Calculated properties

## interstitial H inside the layer in free-standing monolayer 2H-MoTe2
rev-vdW-DF2 results
remark: not checked against measurements
E_f(q = 0), H2 gas reference: 0.77 eV

## Br on Se's site in free-standing monolayer 2H-WSe2
r²SCAN+rVV10 results
remark: a lower bound, as the guest's own compounds aren't counted; not checked against measurements
W-rich formation energy for charge state q = 0, with bromine supplied from solid Br: 1.03 eV
Se-rich formation energy for charge state q = 0, with bromine supplied from solid Br: 1.84 eV

## O on B's site beside Cl on N's site in free-standing monolayer h-BN
rev-vdW-DF2 results
remark: the same atoms are lower as another defect; depends on the cell's size; not checked against measurements
formation energy when neutral (from O2 gas, Cl2 gas, α-B and N2 gas): 6.92 eV

## interstitial Co inside the layer in free-standing monolayer 2H-MoSe2
rev-vdW-DF2 results
remark: the same atoms are lower as another defect; not checked against measurements
formation enthalpy of the neutral defect relative to hcp Co: 3.01 eV